{"formula": "ordered Mg2Ge0.5Si0.5", "sg": "P4/mmm, tetragonal", "case": "at 300 kelvin", "xc": "DFT-r2SCAN", "κ_L along a in a single 100 nm grain [W m⁻¹ K⁻¹]": 5.6, "single-grain lattice thermal conductivity κ_l (b axis, 100 nm grain) [W m⁻¹ K⁻¹]": 5.6, "intragrain lattice thermal conductivity along c for a grain size of 100 nm [W m⁻¹ K⁻¹]": 5.1}
{"formula": "CsLiCl2", "sg": "C2/c", "case": "at 300 K", "xc": "r²SCAN+rVV10", "κ_L along a in a single 100 nm grain [W m⁻¹ K⁻¹]": 0.47, "single-grain lattice thermal conductivity κ_l (b axis, 100 nm grain) [W m⁻¹ K⁻¹]": 0.36, "intragrain lattice thermal conductivity along c for a grain size of 100 nm [W m⁻¹ K⁻¹]": 0.57}
{"formula": "CrVO3", "sg": "R3c, rhombohedral", "case": "at 600 kelvin", "xc": "r²SCAN+U", "κ_L along a in a single 100 nm grain [W m⁻¹ K⁻¹]": 8.6, "single-grain lattice thermal conductivity κ_l (b axis, 100 nm grain) [W m⁻¹ K⁻¹]": 8.6, "intragrain lattice thermal conductivity along c for a grain size of 100 nm [W m⁻¹ K⁻¹]": 9.5}
{"formula": "LiNd2OsO6", "sg": "P2_1/c, monoclinic", "case": "at 300 kelvin", "xc": "DFT-r2SCAN", "κ_L along a in a single 100 nm grain [W m⁻¹ K⁻¹]": 2.6, "single-grain lattice thermal conductivity κ_l (b axis, 100 nm grain) [W m⁻¹ K⁻¹]": 2.2, "intragrain lattice thermal conductivity along c for a grain size of 100 nm [W m⁻¹ K⁻¹]": 2.8}